Relaxed structures from a DFT study of interstitial O near the interface of Al2O3 on Si(001)

They can include metastable forms and reference structures, such as a clean host or a free molecule. Learned potentials proposed many of the starting structures, and made any amorphous part.

A periodic cell (Al108H8O187Si208, charge -2), relaxed in HSE06:
511
Lattice="10.8885 10.8885 0 -10.8885 10.8885 0 0.0498 0.3116 31.9149" pbc="T T T"
O -1.118 1.679 -0.001
O 1.452 4.247 0.088
O -6.869 7.112 0.119
O 4.018 7.081 0.127
O 1.417 15.103 0.094
Si 6.057 10.429 0.428
Si -2.503 2.579 0.52
Si 0.242 5.303 0.546
Si -5.806 5.934 0.531
Si 5.097 5.913 0.528
Si -4.894 10.439 0.498
Si -2.517 13.468 0.545
Si 0.216 16.168 0.541
Si -0.18 0.423 0.684
Si 2.559 3.184 0.729
Si -7.867 8.281 0.695
Si 3.034 8.25 0.719
Si -3.166 8.778 0.659
Si 7.757 8.754 0.656
Si -0.193 11.354 0.674
Si 2.544 14.067 0.725
Si -4.105 6.984 1.844
Si 1.381 6.968 1.825
Si 6.794 6.975 1.839
Si -4.02 12.232 1.84
Si 6.881 12.228 1.813
Si 1.37 17.859 1.786
Si -1.333 4.173 1.87
Si -1.396 9.714 1.881
Si 4.333 9.692 1.949
Si 9.492 9.706 1.908
Si -1.34 15.052 1.894
Si 1.423 1.546 1.978
Si 4.1 4.349 1.999
Si -6.587 9.675 2.001
Si 1.418 12.437 1.988
Si 4.093 15.239 1.985
Si 5.518 13.728 3.136
Si -2.695 5.599 3.16
Si 0.028 8.326 3.178
Si -8.046 11.045 3.245
Si 2.855 11.036 3.222
Si -5.374 13.73 3.158
Si -2.697 16.485 3.174
Si 0.035 19.202 3.181
Si -0.004 2.863 3.324
Si 2.706 5.67 3.326
Si -0.006 13.748 3.341
Si 2.691 16.561 3.306
Si -5.356 8.275 3.381
Si 5.537 8.286 3.357
Si -2.685 11.034 3.35
Si 8.199 11.04 3.35
Si -4.037 4.218 4.537
Si 1.424 9.679 4.547
Si 1.374 4.253 4.644
Si -1.338 6.965 4.558
Si -9.471 9.675 4.556
Si -6.735 12.432 4.604
Si 4.157 12.43 4.587
Si -4.039 15.109 4.55
Si 1.375 15.146 4.645
Si -1.336 17.85 4.564
Si -1.331 1.511 4.688
Si -6.794 6.963 4.675
Si 4.105 6.979 4.672
Si -4.01 9.649 4.706
Si 6.875 9.652 4.702
Si -1.332 12.393 4.695
Si -5.401 5.563 5.946
Si 5.489 5.572 5.948
Si 0.068 0.13 5.964
Si -2.703 2.901 5.984
Si 2.766 2.882 5.968
Si 0.015 5.622 5.973
Si -8.144 8.342 5.99
Si -2.645 8.289 6.014
Si 2.744 8.346 5.986
Si 8.241 8.292 6.012
Si 0.075 11.017 5.963
Si -5.401 11.054 5.993
Si 5.484 11.055 5.989
Si -2.703 13.787 5.989
Si 2.769 13.768 5.96
Si 0.013 16.508 5.98
Si 1.41 1.504 7.329
Si 4.129 4.237 7.32
Si -1.334 4.255 7.34
Si -4.045 6.926 7.33
Si 6.844 6.929 7.332
Si 1.393 6.973 7.339
Si -6.777 9.692 7.345
Si -1.279 9.671 7.339
Si 4.108 9.695 7.345
Si 9.604 9.674 7.339
Si 1.413 12.393 7.328
Si -1.336 15.14 7.345
Si 4.13 15.117 7.322
Si 1.392 17.86 7.344
Si -4.043 12.415 7.357
Si 6.844 12.415 7.353
Si 0.032 2.869 8.684
Si -2.684 5.598 8.716
Si 2.775 5.599 8.679
Si -5.404 8.312 8.684
Si 0.054 8.33 8.715
Si 5.48 8.311 8.683
Si -8.136 11.037 8.711
Si -2.651 11.039 8.687
Si 2.751 11.036 8.714
Si 8.233 11.04 8.688
Si -5.416 13.781 8.698
Si 0.03 13.753 8.685
Si 5.474 13.777 8.702
Si -2.687 16.485 8.717
Si 2.775 16.482 8.68
Si 0.051 19.22 8.715
Si 1.405 4.235 10.024
Si -4.018 9.672 10.033
Si 6.864 9.669 10.03
Si -6.769 12.407 10.035
Si 4.116 12.404 10.039
Si 1.398 15.121 10.025
Si -1.318 1.512 10.082
Si -4.042 4.234 10.067
Si -6.753 6.945 10.06
Si 4.133 6.946 10.065
Si -1.323 6.987 10.053
Si -9.494 9.682 10.092
Si 1.394 9.679 10.097
Si -1.317 12.396 10.086
Si -4.048 15.122 10.069
Si -1.328 17.875 10.051
Si -2.708 2.865 11.439
Si 2.745 2.855 11.387
Si -5.356 5.618 11.44
Si 0.05 5.617 11.365
Si -8.127 8.296 11.417
Si -2.676 8.328 11.442
Si 2.761 8.295 11.425
Si 8.204 8.323 11.438
Si -5.366 11.07 11.359
Si 5.519 11.064 11.358
Si -2.715 13.749 11.437
Si 2.735 13.74 11.388
Si -5.363 16.501 11.447
Si 0.04 16.504 11.366
Si 0.029 0.147 11.473
Si 0.026 11.029 11.481
Si -1.336 4.295 12.703
Si -6.702 9.688 12.665
Si 4.182 9.689 12.673
Si -6.736 15.069 12.705
Si 4.148 15.077 12.684
Si -1.353 15.182 12.704
Si 1.406 1.526 12.808
Si 1.383 6.93 12.787
Si 9.515 9.689 12.84
Si -4.062 12.377 12.834
Si 1.397 12.409 12.817
Si 6.826 12.375 12.821
Si 1.375 17.825 12.775
Si -3.984 6.97 12.851
Si -1.367 9.683 12.86
Si -3.993 17.855 12.853
Si 2.811 5.512 14.032
Si 2.811 16.413 14.01
Si -0.039 2.946 14.062
Si -5.363 8.426 14.102
Si 5.52 8.423 14.107
Si -8.03 10.991 14.052
Si 2.858 10.994 14.066
Si -0.06 13.832 14.063
Si 5.437 13.757 14.143
Si -2.599 5.58 14.216
Si -0.008 8.27 14.174
Si -5.445 13.751 14.176
Si -2.619 16.458 14.226
Si -0.021 19.168 14.153
Si -2.745 11.041 14.277
Si 8.149 11.045 14.263
Si -6.747 6.979 15.255
Si 4.15 6.964 15.269
Si -9.462 9.679 15.341
Si 1.439 4.176 15.401
Si 1.447 9.663 15.366
Si 1.429 15.081 15.365
Si -1.392 1.662 15.505
Si -1.404 12.547 15.527
Si -4.057 15.083 15.538
Si 6.835 15.085 15.479
Si -6.792 12.351 15.559
Si 4.093 12.381 15.55
Si -1.281 6.937 15.698
Si -4.12 9.687 15.716
Si 6.767 9.699 15.701
Si -1.297 17.835 15.673
Si 0.447 0.597 16.41
Si 0.455 11.484 16.396
Si -5.191 5.891 16.6
Si 2.67 8.12 16.633
Si -8.727 13.149 16.596
Si 2.14 13.175 16.57
Si 2.652 19.035 16.603
Si 5.697 5.907 16.656
Si 0.511 5.785 16.811
Si 0.502 16.694 16.765
Si -2.915 8.103 17.031
Si 7.973 8.118 17.017
Si 7.954 13.645 17.011
Si -5.297 11.309 17.105
Si 5.607 11.35 17.073
Si -2.952 13.611 17.066
O 1.553 17.91 17.116
O -4.023 6.894 17.206
O 1.565 7.006 17.155
O -4.039 17.818 17.265
O -3.937 12.269 17.516
O 6.982 12.289 17.468
H 4.933 16.197 17.716
H 4.931 5.353 17.788
O 3.586 8.691 17.815
O -7.349 8.752 17.785
H -10.772 11.146 17.817
H 0.136 11.181 17.818
O -8.642 13.208 18.246
O 2.14 13.25 18.224
O 0.403 15.943 18.212
O 0.423 5.04 18.266
O -2.602 3.425 18.4
O -2.398 8.752 18.408
O 8.52 8.771 18.377
O -2.633 14.237 18.49
O -5.689 11.232 18.736
O 5.197 11.29 18.691
Al 1.094 3.626 19.299
O -9.426 10.032 19.301
O 1.466 10.04 19.294
Al -9.249 11.731 19.334
Al 1.59 11.749 19.306
Al 1 14.519 19.27
Al -7.148 8.248 19.429
Al -3.888 11.754 19.442
Al 7.045 11.819 19.389
O -5.423 7.677 19.462
Al 3.734 8.26 19.479
O 0.372 2.044 19.647
O 2.545 4.674 19.564
O 5.427 7.593 19.649
O -2.133 11.477 19.625
O 8.795 11.517 19.584
O 2.421 15.544 19.648
O 0.303 12.931 19.679
O 5.234 15.706 19.72
O -3.015 5.672 19.815
Al 1.178 6.036 19.825
Al 1.133 16.931 19.797
Al 8.646 9.655 19.92
O -5.466 15.576 19.859
O -2.975 16.495 19.898
Al -4.7 6.176 19.987
O 2.242 7.483 20.023
Al -2.278 9.619 19.968
O 2.237 18.357 19.978
O -0.205 7.181 20.119
Al -4.632 17.031 20.111
O -0.21 18.086 20.142
Al -3.177 3.821 20.163
O 6.581 13.273 20.19
Al -3.284 14.656 20.18
O 6.912 10.19 20.271
O -4.326 13.166 20.338
Al 0.84 8.779 20.368
O -4.019 10.155 20.365
Al -6.425 11.036 20.445
Al 4.448 11.129 20.377
Al 0.847 19.675 20.395
O -7.959 11.895 20.538
O 2.898 11.965 20.487
Al -1.044 1.633 20.611
Al 3.904 4.406 20.604
Al -1.08 12.471 20.65
Al 3.848 15.349 20.608
O 0.206 15.555 20.589
O 0.414 4.656 20.696
Al -1.807 6.651 20.695
O -6.618 9.345 20.722
O 4.301 9.434 20.666
O -0.735 9.613 20.817
Al -1.785 17.527 20.753
O -0.748 20.489 20.815
O -1.693 3.224 20.974
Al -4.886 8.636 21.006
Al 6.046 8.747 20.955
O -2.809 8.121 21.106
O -2.849 18.998 21.093
O -1.853 13.99 21.181
O -6.751 13.901 21.646
O 4.146 13.954 21.643
O -4.917 6.799 21.677
O 6.101 6.569 21.845
O 5.248 11.674 21.849
O 6.828 15.083 21.89
O -0.222 0.908 21.973
O 3.36 5.465 22.03
O -5.681 11.601 21.959
O -0.261 11.798 22.039
Al 5.931 13.477 21.953
O 3.372 16.411 22.039
Al -0.656 4.313 22.1
O 1.367 9.19 22.122
Al -8.016 12.715 22.117
Al 2.86 12.791 22.063
Al -5.044 13.37 22.095
O -3.969 14.925 22.092
O 1.341 20.084 22.148
O -1.861 5.691 22.204
Al -0.47 15.326 22.181
O -1.824 16.568 22.269
O 1.554 2.987 22.434
O 1.554 13.986 22.405
Al -0.259 10.015 22.532
Al -0.33 20.928 22.542
O 7.404 12.601 22.645
O 6.24 9.16 22.711
Al 4.639 17.392 22.749
Al 4.625 6.428 22.779
O -4.672 9.126 22.787
Al 6.698 10.973 22.844
Al -2.693 8.423 22.911
Al 8.195 8.489 22.922
Al -4.238 10.907 22.936
O -3.539 12.541 22.944
Al 2.081 4.583 22.964
Al -2.573 13.994 22.993
Al 2.174 15.523 23.009
Al -3.589 5.462 23.077
O 0.615 5.506 23.122
Al -3.676 16.471 23.143
O 0.709 16.472 23.084
O 4.004 7.966 23.236
O -0.897 8.285 23.204
O 8.396 10.262 23.222
O -0.91 19.167 23.183
O -6.936 7.985 23.314
O -2.538 10.204 23.253
O 2.198 11.743 23.305
Al 2.439 8.75 23.404
O -8.64 11.67 23.381
O -0.815 14.026 23.446
Al 0.455 1.74 23.484
O -0.872 3.037 23.45
Al -8.492 8.806 23.461
Al 0.453 12.668 23.507
Al 8.314 13.543 23.806
O -3.228 7.089 23.95
O 5.525 16.462 23.921
Al 0.017 6.957 23.958
O -5.627 13.593 23.988
O 5.444 13.659 23.975
O -5.423 16.436 24.024
Al 0.017 17.886 23.964
O -3.242 18.07 23.992
O -0.159 10.823 24.246
O -0.166 21.784 24.209
Al -5.922 9.157 24.33
Al 5.015 9.187 24.257
O -2.916 15.238 24.331
O 2.961 4.122 24.421
O -2.929 4.316 24.402
O 5.731 10.844 24.415
O 3.038 15.029 24.446
O -5.186 10.812 24.528
O 1.486 7.809 24.565
O 1.45 18.73 24.606
O 3.222 9.725 24.72
Al -6.18 15.069 24.711
Al 4.813 15.106 24.687
Al -1.765 10.47 24.837
O -7.708 9.702 24.864
Al 9.096 10.769 24.93
Al 2.239 11.327 25.063
Al -5.841 12.294 25.118
Al 5.216 12.342 25.094
O 8.114 12.37 25.126
Al -8.778 11.328 25.158
O 1.056 2.058 25.283
O 1.117 12.919 25.283
O -0.643 6.205 25.411
O -0.596 17.044 25.39
Al -3.486 7.654 25.631
O 3.545 12.462 25.62
Al -1.995 15.97 25.604
Al -1.996 5.097 25.658
Al 7.428 7.764 25.682
O -5.158 8.273 25.68
O 5.718 8.313 25.658
O -2.355 9.033 25.692
O 8.442 9.246 25.69
O -7.452 12.456 25.76
Al 2.411 14.003 25.837
Al 2.303 3.172 25.859
Al 2.042 8.435 26.178
O -2.354 11.469 26.195
Al 2.014 19.365 26.218
O -9.565 10.224 26.44
O 1.492 10.225 26.417
O -3.127 17.025 26.435
O 1.856 4.935 26.544
O -3.168 6.107 26.475
O -6.426 15.199 26.493
O 4.563 15.237 26.469
O -5.026 12.893 26.582
O 5.971 12.878 26.594
O 1.886 15.737 26.644
O -0.961 4.256 26.841
O 3.496 7.43 26.773
O 9.356 11.26 26.752
O -1.01 15.105 26.82
O 3.505 18.309 26.773
Al 0.309 5.762 26.946
Al 7.652 12.269 26.905
Al 0.3 16.638 26.958
Al 3.393 5.695 27.069
Al 3.452 16.579 27.059
O 0.846 7.538 27.199
Al -3.549 12.247 27.183
O 0.879 18.378 27.243
Al -5.687 8.093 27.448
Al 5.215 8.105 27.417
Al -2.66 9.759 27.355
Al 8.393 9.718 27.468
Al 0.096 21.772 27.622
O -3.603 8.297 27.726
O 7.345 8.267 27.701
Al 0.451 10.859 27.707
Al -6.204 13.718 27.689
O 2.838 13.72 27.68
Al 4.847 13.726 27.669
O -8.2 13.78 27.749
O -0.926 9.735 27.912
Al -1.119 3.005 28.033
O 7.144 10.928 28.019
Al -1.207 13.846 27.979
O 8.069 13.531 28.091
Al -3.245 6.602 28.196
O -3.848 10.886 28.228
O -2.913 13.514 28.175
Al -3.206 17.462 28.166
O -5.188 6.541 28.297
O 5.695 6.538 28.26
O -0.232 12.404 28.298
O -0.899 20.415 28.287
O -0.141 1.605 28.447
O -6.19 9.4 28.414
O 4.777 9.435 28.381
O -1.402 6.88 28.527
Al -0.229 8.155 28.466
O -1.36 17.684 28.533
Al -0.095 18.896 28.649
O 0.564 5.216 28.712
Al 1.967 15.056 28.72
O 0.552 16.069 28.71
O -6.517 12.213 28.767
O 4.507 12.236 28.782
O 3.387 16.12 28.826
Al 1.945 4.17 28.918
O 3.346 5.268 28.851
O -9.16 10.877 28.903
O 1.828 10.946 28.923
Al -8.273 12.362 28.899
Al 2.783 12.411 28.918
O 5.694 14.653 28.948
Al 5.604 10.787 29.011
O -5.283 14.635 28.954
Al -5.455 10.754 29.128
O -2.884 5.227 29.304
O -2.914 16.082 29.287
Al 5.038 5.388 29.398
Al 5.06 16.251 29.417
Al -3.598 14.501 29.521
Al 7.39 14.484 29.468
Al -1.035 5.419 29.635
Al -1.048 16.228 29.621
O -0.961 3.539 29.74
O -0.97 14.353 29.676
O 1.711 13.585 29.819
O 0.536 8.632 29.886
O 1.713 2.688 29.965
Al 0.045 12.96 30.119
O 0.751 19.268 30.063
Al 0.019 2.084 30.215
Al -9.476 9.903 30.344
Al 1.415 9.964 30.365
O -5.177 10.935 30.847
O 5.866 10.906 30.759
O 0.428 11.359 31.033
O -5.375 16.441 31.034
O -10.495 11.285 31.054
O 7.568 14.016 31.116
O 5.51 16.442 31.054
O -0.568 6.04 31.186
H -2.688 8.704 31.198
H 8.263 8.672 31.207
O -3.347 14.05 31.155
O -0.637 16.833 31.19
O 2.604 9.606 31.511
O -8.253 9.694 31.529
H 3.385 13.734 31.561
H -7.447 13.761 31.588
O -1.104 12.882 31.908
